Calculations on the etch step Cl2(g) → Cl (near the surface, with no covalent bond to it) + Cl (on a further Si), with none of the surface's bonds parted (the first reaction of Cl2 near the Si-Si back bond of (*Si)SiCl3; once the site has reacted with 2 Cl2) on (100)-(2×1) Si0.5Ge0.5 with one Cl on each dimer atom (1.22 nm² slab cell) with HSE06-D3(BJ)//r²SCAN+rVV10 (remark: r2SCAN+rVV10 missed its lab check on barriers; a higher saddle may lie on the way; a lower path may exist; another bond may react more easily; includes the strain of a crowded layer; one random arrangement of the alloy) yield an activation barrier (from the adsorbed state) of 1.36 eV, a transition-state energy (relative to the separated reactants) of 1.13 eV, a reverse barrier of 0.12 eV and an overall barrier (largest rise from any state to a later one) of 1.36 eV.

With rev-vdW-DF2//r²SCAN+rVV10, we obtain for the reaction Si2H6(g) → SiH3* + SiH3* (dissociative adsorption) at neighbouring atoms of two dimers in one row (bare Si and bare Si) on Si(001)-(2×1):H surface, apart from the reacting sites (in-plane supercell area 2.36 nm²) (remark: r2SCAN+rVV10 missed its lab check on barriers) an activation barrier (from the adsorbed state) of 0.14 eV, a transition-state energy (relative to the separated reactants) of -0.29 eV, a reverse barrier of 2.46 eV and an overall barrier (largest rise from any state to a later one) of 0.14 eV.